DFT results

Crystal; Space group; System; Method; Result
trigonal In3Ag2Co2Sb3; P3m1; -2.4% [1-100] uniaxial strain; r2SCAN meta-GGA; "cell length a 4.133 angstrom; cell parameter along the c axis 14.10 angstrom; D_calc 8.176 g cm⁻³; mean nearest-neighbour distance 2.659 angstrom; shortest In–neighbor distance in the first coordination shell 2.617 angstrom; maximum first-shell bond length around indium 3.164 angstrom"
tetragonal ZrHf4Co; P4/mmm; -1.2% [001] uniaxial strain; r2SCAN meta-GGA; "cell length a 3.185 angstrom; cell parameter along the c axis 11.81 angstrom; D_calc 11.97 g cm⁻³; mean nearest-neighbour distance 2.920 angstrom; shortest Zr–neighbor distance in the first coordination shell 3.185 angstrom; maximum first-shell bond length around zirconium 3.199 angstrom"
SbInF6; R-3; -0.75% biaxial strain in the (0001) plane; r2SCAN meta-GGA; "cell length a 5.350 angstrom; cell parameter along the c axis 15.32 angstrom; D_calc 4.600 g cm⁻³; mean nearest-neighbour distance 2.103 angstrom; shortest F–neighbor distance in the first coordination shell 2.090 angstrom; maximum first-shell bond length around fluorine 2.190 angstrom"
monoclinic LiScTaCoCu2Al3; Pm; -0.8% (001) biaxial strain; r2SCAN meta-GGA; "cell length a 6.187 angstrom; b-axis length 3.808 angstrom; cell parameter along the c axis 6.372 angstrom; D_calc 6.185 g cm⁻³; mean nearest-neighbour distance 2.468 angstrom; shortest Li–neighbor distance in the first coordination shell 2.595 angstrom"
monoclinic Ca2RhZnO6; C2/m; pressurized to 2.5 GPa; r2SCAN meta-GGA; "cell length a 9.360 angstrom; b-axis length 5.410 angstrom; cell parameter along the c axis 5.500 angstrom; D_calc 5.023 g cm⁻³; mean nearest-neighbour distance 2.006 angstrom; shortest Rh–neighbor distance in the first coordination shell 1.920 angstrom"
trigonal Ga2NSb; P3m1; -; r2SCAN meta-GGA; "cell length a 3.634 angstrom; cell parameter along the c axis 6.676 angstrom; D_calc 5.986 g cm⁻³; mean nearest-neighbour distance 2.153 angstrom; shortest N–neighbor distance in the first coordination shell 1.941 angstrom; maximum first-shell bond length around nitrogen 2.146 angstrom"
monoclinic AgCdSbS4; C2; ordered variant in I-4; r2SCAN meta-GGA; "cell length a 8.491 angstrom; b-axis length 10.40 angstrom; cell parameter along the c axis 6.005 angstrom; D_calc 4.163 g cm⁻³; mean nearest-neighbour distance 2.414 angstrom"
monoclinic Hf2Zr3Se4Te6; Cm; -1.5% [100] uniaxial strain; r2SCAN+D3(BJ); "cell length a 23.82 angstrom; b-axis length 3.887 angstrom; cell parameter along the c axis 9.522 angstrom; D_calc 6.617 g cm⁻³; mean nearest-neighbour distance 2.748 angstrom; shortest Hf–neighbor distance in the first coordination shell 2.662 angstrom"